Computed values

Task: estimate the r²SCAN+rVV10 result for a shorted metal/ferroelectric/metal capacitor with P4mm BaTiO$_3$ (001) on SrO-ended SrRuO$_3$(001) (bottom) and under SrO-ended SrMoO$_3$(001) (top) (17 cation planes thick, ending in TiO2, cubic perovskite SrRuO3 and cubic perovskite SrMoO3 strained to fit the film, abrupt single-domain model, polarized away from the top interface, reached by spontaneous reversal from the opposite polarity, planes counted from the interface that the polarization points away from) (remark: not checked against measurements).
Answer: out-of-plane polar cation-anion offset in cation plane 7 0.13 Å, out-of-plane polar cation-anion offset in cation plane 8 0.11 Å, out-of-plane polar cation-anion offset in cation plane 9 0.13 Å, out-of-plane polar cation-anion offset in cation plane 10 0.11 Å, out-of-plane polar cation-anion offset in cation plane 11 0.13 Å and out-of-plane polar cation-anion offset in cation plane 12 0.11 Å

Q: What does r²SCAN+rVV10 give for a shorted capacitor of wurtzite Al0.67Sc0.33N (0001) between Mo(110) electrodes (8 cation planes thick, ordered alloy with zigzag chains of the rarer cation, bcc Mo strained to fit the film, abrupt single-domain model, with 1/3 H added for each outermost cation at its top interface, polarized away from the top interface, planes counted from the interface that the polarization points away from) (remark: not checked against measurements)?
A: The out-of-plane polar cation-anion offset in cation plane 7 is 0.51 Å and the out-of-plane polar cation-anion offset in cation plane 8 is 0.54 Å.